compound	symmetry	system	functional	remark	result
magnesium zinc silicide (Mg2ZnSi2)	P2/c, No. 13	(001) facet, 13.3 Å thick film	PBEsol	-	average nearest-neighbor distance ⟨d_NN⟩ 2.563 Å; film thickness measured between the outermost atomic centers 12.47 Å; separation of the closest pair of atoms 2.394 Å
(010) SnGeO4 surface	Cmmm, No. 65	13.3 Å thick film	HSE06@PBE	-	theoretical smallest direct gap 2.308 eV
(110) B2 VMn surface	-	6.0 Å thick film	PBE	doubtful: it includes the strain energy of another functional's geometry	specific surface energy 3.17 J/m²
hafnium tantalum carbide (HfTaC2)	P4/mmm, No. 123	(110) facet, 9.0 Å thick film	PBE	-	work function Φ 3.25 eV
(010) Pb3Se2Te surface	C2/m, No. 12	20.2 Å thick film	r2SCAN	doubtful: it includes the strain energy of another functional's geometry	specific surface energy 0.38 J/m²
Ru	-	neutral vacancy (VRu), vs. pure elements, 36 atoms/cell	PBEsol	-	ΔE_f 3.07 eV
Ti4NbN5	C2/m	neutral N vacancy (next to 1 Nb and 5 Ti), 30-atom cell, from the pure elements	PET-MAD-S 1.6 (machine-learned potential)	-	ΔE_f 2.26 eV
Si3CSn2	Imm2, No. 44	-	r2SCAN	doubtful: it includes the strain energy of another functional's geometry	E_f 0.47 eV per atom
1T-NiTe2	-	lead incorporated on the nickel sublattice (PbNi), 1 of 9 replaced	PBEsol	doubtful	energy of substitution 1.86 eV
zinc indium aluminum oxide (Zn2InAl3O8)	P1, No. 1	-	HSE06@PBE	-	theoretical widest DOS gap near the Fermi level E_F 3.980 eV; theoretical gap between the highest occupied and lowest unoccupied levels 3.980 eV
TiWTeSe3	-	atomically thin sheet	LDA	doubtful: it includes the strain energy of another functional's geometry	ΔE_mix vs. isostructural 2D WTiTe4 and 2D WTiSe4 -3.825 meV atom⁻¹
Bi2SSeTe	R3m, No. 160	atomically thin sheet, 2 monolayers	optB88-vdW	doubtful	IP 5.08 eV
MoWGe2Si2	P4mm, No. 99	neutral molybdenum vacancy (VMo), vs. pure elements, 24 atoms/cell	PBE	-	ΔE_f 3.04 eV
SnPbSi2CGe3	Pm	-	PBEsol	-	E_f 0.38 eV per atom
Si4Ge2CSn	P3m1, No. 156	-	r2SCAN	-	DOS within ~0.4 eV of E_F 0.134 states/eV per atom
Zn2SiGeN4	Pc, No. 7	-	MACE-MPA-0 (machine-learned potential)	-	modulus of rigidity (Hill average) 101.1 GPa; Young's modulus (Voigt–Reuss–Hill average) 255.5 GPa; ω_max(Γ) of the simulation cell 839.4 cm-1; ΔH_mix relative to ZnGeN2 (Pna21) and ZnSiN2 (Pna21) 2.029 meV atom⁻¹; Poisson's ratio ν_H in the Hill approximation 0.264; longitudinal acoustic velocity (polycrystalline average) 7.700 km s⁻¹
hafnium zirconium titanium oxide (HfZr2TiO8)	Pm, No. 6	bismuth incorporated on the titanium sublattice (BiTi), 1 of 4 replaced	PBEsol	doubtful: it includes the strain energy of another functional's geometry	energy of substitution 6.66 eV
InAl3P2AsSb	Pmm2, No. 25	-	PBE	doubtful	static k value 13.0
GeSi3	P3m1	P substituting for Si (site 5 of 9), 1 in 27	r2SCAN	-	theoretical widest DOS gap near the Fermi level E_F 0.533 eV; theoretical gap between the highest occupied and lowest unoccupied levels 0.000 eV
W3MoS4O4	Cm	-	PET-MAD-S 1.6+D3(BJ) (machine-learned potential)	-	ω_max(Γ) of the simulation cell 633.6 cm-1; ΔH_mix relative to W3MoS8 (Imm2) and W3MoO8 (Imm2) 2.482 meV atom⁻¹
chromium iron arsenide (CrFeAs2)	Pmc21, No. 26	(010) facet, 18.1 Å thick film	SevenNet-l3i5 (machine-learned potential)	-	specific surface energy 1.76 J/m²
ZnBi2Se4	-	sheet	HSE06	-	conduction band minimum below the vacuum level 4.43 eV
(100) intermetallic Hf4AuCu surface	C2/m, No. 12	5.7 Å thick film	revPBE	-	DOS within ~0.2 eV of E_F 2.186 states/eV per atom
hafnium zirconium nitride (Hf3ZrN4)	P4/mmm, No. 123	boron incorporated on the nitrogen sublattice (BN) (next to 2 Hf and 4 Zr), 1 of 16 replaced	r2SCAN	-	DOS within ~0.4 eV of E_F 0.278 states/eV per atom